DFT results

| Crystal | System | Method | Remark | Result |
|---|---|---|---|---|
| hydroxylated m-HfO2(-111) (2.3 terminal OH/nm², 2.3 bridging OH/nm²) | reaction [C6H5N]H* + Hf(NMe2)4 → [C6H5N]Hf(NMe2)3* + HNMe2 (Hf(NMe2)4 = tetrakis(dimethylamido)hafnium) at a full inhibitor layer of aniline (bound by aniline + OH* → C6H6N* + H2O; 4.6 per nm²), less one molecule per cell,, 1.31 nm² surface unit cell | rev-vdW-DF2//r2SCAN+rVV10 | not checked against measurements; from a constrained structure, not a true saddle | TS energy relative to separated reactants 3.60 eV; E_a from the adsorbed state 4.21 eV |
| amorphous Si3N4 with 4.3 NH2 and 4.3 NH per nm² | reaction N-H* + APTES → N-Si(OEt)2(C3H8N)* + EtOH (APTES = (3-aminopropyl)triethoxysilane), 1.16 nm² cell, gas at 10 Pa | transition-state theory on HSE06-D3(BJ)//r2SCAN+rVV10 | r2SCAN+rVV10 missed its lab check on sticking probabilities; a higher saddle may lie on the way; an unconfirmed saddle; an upper limit; crowded by its periodic images; from a constrained structure, not a true saddle; its edge-sharing tetrahedra may be unusually reactive; one patch of a glass that a learned potential made; the slab has a lower form; with estimated vibrations | base-10 logarithm of the unimolecular rate constant from the adsorbed state in s⁻¹ at 250 °C -1.5 |
| bare Ru(0001) surface | bis(cyclopentadienyl)dimethylhafnium adsorbed on a full inhibitor layer of trimethoxy(propyl)silane (bound by Si(nPr)(OMe)3 → SiC6H15O3* + ½ H2; 1.9 per nm²), less one molecule per cell,, 1.57 nm² surface unit cell | transition-state theory on rev-vdW-DF2//r2SCAN+rVV10 | not checked against measurements; with estimated vibrations | Arrhenius desorption activation energy of the intact molecule at 250 °C 1.53 eV; log10[k_des,mol (s⁻¹)] at 150 °C 2.1; log10[k_des,mol (s⁻¹)] at 250 °C 5.6; log10[k_des,mol (s⁻¹)] at 350 °C 7.9 |
| hydroxylated wurtzite ZnO(0001) (5.6 bridging OH/nm²) | reaction [C6H6N]* + Ru(EtCp)2 → EtCp* + [C6H6N]Ru(EtCp) (Ru(EtCp)2 = bis(ethylcyclopentadienyl)ruthenium) at a full inhibitor layer of aniline (bound by aniline + OH* → C6H6N* + H2O; 4.9 per nm²), lateral cell area 1.44 nm², under 10 Pa of gas | transition-state theory on optB88-vdW//r2SCAN+rVV10 | not checked against measurements; a surface atom is drawn up, over an unknown barrier; from a constrained structure, not a true saddle; the polar slab has an unscreened field; with estimated vibrations | k_B T² d ln k/dT for the reaction from the adsorbed state at 250 °C 5.51 eV; base-10 logarithm of the unimolecular rate constant from the adsorbed state in s⁻¹ at 250 °C -39.5; log10 of the reactive sticking probability at 250 °C -49.4 |
| amorphous SiO2 with 4.1 OH/nm² | reaction O-[C3H9Si]* + Ir(MeCp)(chd) → O-Ir(chd)* + [C3H9Si]MeCp (Ir(MeCp)(chd) = (1,3-cyclohexadiene)(methylcyclopentadienyl)iridium) at a full inhibitor layer of (dimethylamino)trimethylsilane (bound by SiMe3(NMe2) + H* → SiC3H9* + C2H7N; 2.8 per nm²), 1.45 nm² surface unit cell | ωB97M-V//r2SCAN+rVV10 | not checked against measurements; from a constrained structure, not a true saddle; one patch of a glass that a learned potential made; the slab has a lower form | TS energy relative to separated reactants 3.74 eV; E_a from the adsorbed state 4.50 eV |
| bare W(110) surface | reaction MoF6 → MoF5* + F* at a full inhibitor layer of butanethiol (bound by BuSH → C4H9S* + ½ H2; 6.1 per nm²), lateral cell area 1.48 nm², under 10 Pa of gas | transition-state theory on optB88-vdW//r2SCAN+rVV10 | not checked against measurements; each molecule is taken to wait as the bound ion; from a constrained structure, not a true saddle; other bonds change too; the adsorbed precursor is ionized, so this holds only at about one per cell; the inhibitors move aside, over an unknown barrier; the top may be a constrained point on the way into the layer; with estimated vibrations | k_B T² d ln k/dT for the reaction from the adsorbed state at 400 °C 2.21 eV; base-10 logarithm of the unimolecular rate constant from the adsorbed state in s⁻¹ at 400 °C -4.4 |
| bare Mo(110) surface | reaction CH3O3S* + H2 → MeSO3H + H* at a full inhibitor layer of methanesulfonic acid (bound by MeSO3H → CH3SO3* + ½ H2; 5.9 per nm²), lateral cell area 1.54 nm², under 10 Pa of gas | transition-state theory on rev-vdW-DF2//r2SCAN+rVV10 | r2SCAN+rVV10 missed its lab check on layers' densities and losses; with estimated vibrations | Arrhenius activation energy of the gaseous product's desorption step, 250 °C 1.02 eV; decadic logarithm of the rate constant for release of the gaseous product from the surface in s⁻¹ at 250 °C 7.8 |
| bare Cu(111) surface | reaction C2F3O2* + H2 → CF3COOH + H* at a full inhibitor layer of CF3COOH (bound by CF3COOH → C2O2F3* + ½ H2; 6.1 per nm²), 1.48 nm² surface unit cell | rev-vdW-DF2//r2SCAN+rVV10 | r2SCAN+rVV10 missed its lab check on layers' densities and losses | E_a from the adsorbed state 0.59 eV; TS energy relative to separated reactants 0.70 eV; reaction energy with the products still adsorbed, referenced to the separated reactants -0.07 eV; reaction energy including product desorption, relative to the separated reactants 0.37 eV; energy required to desorb the gaseous product 0.44 eV |
| bare cubic TaN(100), distorted | reaction HfCpCl3 → C5H4Cl3Hf* + H* (by C-H scission, on the surface's metal atoms; HfCpCl3 = trichloro(cyclopentadienyl)hafnium), 1.54 nm² surface unit cell | r2SCAN+rVV10 | this method missed its lab check on barriers; its electronic state is in doubt; the ideal slab's distortion is peculiar to this cell | E_a from the adsorbed state 1.18 eV |
| clean (100)-oriented TiN surface | (1,3-cyclohexadiene)(p-cymene)ruthenium adsorbed on a full inhibitor layer of butanethiol (bound by BuSH → C4H9S* + ½ H2; 5.6 per nm²), 1.78 nm² surface unit cell | transition-state theory on optB88-vdW//r2SCAN+rVV10 | not checked against measurements; its electronic state is in doubt; the reference layer relaxed to a lower form; with estimated vibrations | log10[k_des,mol (s⁻¹)] at 150 °C 11.3; log10[k_des,mol (s⁻¹)] at 250 °C 12.8 |
| amorphous WO3 with 4.1 OH per nm² (a model of tungsten's native oxide), carrying the product of O-H* + Ru(EtCp)(dmpd) → O-Ru(EtCp)* + Hdmpd | reaction Ru(EtCp)* + H2 → RuH* + EtCpH, 1.46 nm² surface unit cell | r2SCAN+rVV10 | not checked against measurements; a lower path may exist; one patch of a glass that a learned potential made; the precursor's own reaction is doubtful | E_a from the adsorbed state 1.14 eV; TS energy relative to separated reactants 0.68 eV |
| amorphous Ta2O5 with 4.7 OH per nm² after the reaction O-H* + Mo(PhEt)2 → O-Mo(PhEt)(PhEt·H)* | reaction Mo(PhEt)(PhEt·H)* + H2 → MoH(PhEt)(PhEt·H)* + H* (with that H on an atom that held the fragment), 1.27 nm² surface unit cell | HSE06-D3(BJ)//r2SCAN+rVV10 | not checked against measurements; a higher saddle may lie on the way; a lower path may exist; one patch of a glass that a learned potential made; the precursor's own reaction is doubtful; the reference surface isn't in its lowest form; the slab has a lower form; the surface rearranged as it relaxed | TS energy relative to separated reactants 1.09 eV |
| amorphous MoO3, OH coverage 4.1 nm⁻² (native MoOx model) | HfCl4 adsorbed on a full inhibitor layer of bis(dimethylamino)dimethylsilane (bound by SiMe2(NMe2)2 + H* → SiC4H12N* + C2H7N; 2.0 per nm²), lateral cell area 1.46 nm², under 10 Pa of gas | transition-state theory on r2SCAN+rVV10 | not checked against measurements; one patch of a glass that a learned potential made; with estimated vibrations | log10(equilibrium coverage) of the molecularly adsorbed species at 250 °C, as a fraction of sites and with reactions neglected -2.7 |
| bare Pt(111) surface | reaction MoCl5 → MoCl4* + Cl* at a full inhibitor layer of butylphosphonic acid (bound by BuPO3H2 → PC4H10O3* + ½ H2; 4.8 per nm²), lateral cell area 1.67 nm², under 10 Pa of gas | transition-state theory on optB88-vdW//r2SCAN+rVV10 | not checked against measurements; from a constrained structure, not a true saddle; the inhibitors move aside, over an unknown barrier; the top may be a constrained point on the way into the layer; with estimated vibrations | base-10 logarithm of the unimolecular rate constant from the adsorbed state in s⁻¹ at 400 °C -6.4 |
| bare Co(0001) surface | reaction C4H7O* → C3H7* + CO* at a full inhibitor layer of butanal (bound by butanal → C4H7O* + ½ H2; 6.1 per nm²), 1.47 nm² surface unit cell | transition-state theory on optB88-vdW//r2SCAN+rVV10 | r2SCAN+rVV10 missed its lab check on layers' densities and losses; the products may lie far above their lowest places; with estimated vibrations | base-10 logarithm of the reverse rate coefficient in s⁻¹ at 250 °C 5.8 |
| amorphous Al2O3 with 7.2 OH per nm² | reaction O-H* + SiCl4 → O-SiCl3* + HCl, 1.11 nm² cell, gas at 10 Pa | transition-state theory on ωB97M-V//r2SCAN+rVV10 | r2SCAN+rVV10 missed its lab check on sticking probabilities; a lower path may exist; an adduct forms first, over the path's highest saddle; one patch of a glass that a learned potential made; other bonds change too; the slab has a lower form | log10 of the reactive sticking probability at 250 °C -0.4 |